DFT results

r²SCAN run on O₈Si₂SnTi (Pmmn) (remark: doubtful: it includes the strain energy of another functional's geometry) finished: E − E(Immm ordering) = -4.983 meV/atom
PBE+D3(BJ) run on Sn3SiO8 (Cmmm) (remark: doubtful: it includes the strain energy of another functional's geometry) finished: E − E(Immm ordering) = -15.09 meV/atom
PW91 run on GeO₈Si₃ (Pmm2) (remark: doubtful: it includes the strain energy of another functional's geometry) finished: E − E(Immm ordering) = 2.933 meV/atom
MACE-MPA-0 (machine-learned potential) run on GeO₈Sn₃ (Pmmm) finished: E − E(Immm ordering) = 17.04 meV/atom